We ran DFT-PBE on the (110) surface of MoCoSi in F-43m (3.9 Å film) (remark: doubtful) and found that its near-EF spin polarization is -8.14 %.
We ran DFT-PBE on a (111)-cut slab of gold (thickness ~9 Å, Fe replacing the outermost Au atoms) and found that its near-EF spin polarization is -53.75 % and its largest single-site spin moment (m_max) is 3.181 μ_B.
We ran DFT-PBEsol on a Cr dopant on a Fe site in full-Heusler AlCo₂Fe (site fraction 1/8) (remark: doubtful: the average over energy may be far from the value at the Fermi level itself, and can even change the other way) and found that its near-EF spin polarization is 16.27 %.
We ran DFT-PBE on the (100) surface of MnFeNi2 in I-4m2 (5.3 Å film) (remark: doubtful) and found that its near-EF spin polarization is -44.97 %.
We ran vdW-DF-C09 on L12 FeNi₃ (111) in #221 (8.1 Å thick layer) (remark: doubtful) and found that its near-EF spin polarization is -65.16 %.
We ran DFT-PBEsol on Co₁₂FeIr in #148 and found that its near-EF spin polarization is -40.62 %, its largest single-site spin moment (m_max) is 2.562 μ_B and its E_mix (ref. IrCo₆ and FeCo₆, both R-3) is -0.203 meV per atom.
We ran DFT-PBE on the (001) surface of Mo2Fe in Fmmm (12.9 Å film) and found that its near-EF spin polarization is 4.75 %.
When L10 FeNi (110) in #123 (14.0 Å thick layer) is calculated with DFT-PBEsol (remark: doubtful), the near-EF spin polarization is -44.73 %.
We ran DFT-PBEsol on dimanganese antimonide (100) in #129 (5.8 Å thick layer) (remark: not the ground state; doubtful) and found that its near-EF spin polarization is -6.57 %.
We ran DFT-PBE on a Cr dopant on a Mn site in manganese disulfide in #227 (25% Cr-doped) (remark: doubtful: the average over energy may be far from the value at the Fermi level itself, and can even change the other way) and found that its near-EF spin polarization is 30.20 %.
When Co₅Ru (001) in #10 (6.2 Å thick layer) is calculated with DFT-PBE, the near-EF spin polarization is -55.81 % and the largest single-site spin moment (m_max) is 1.943 μ_B.
We ran LDA (VWN) on L12 Fe₃Pt (111) in #221 (4.2 Å thick layer) (remark: doubtful) and found that its near-EF spin polarization is -64.38 %.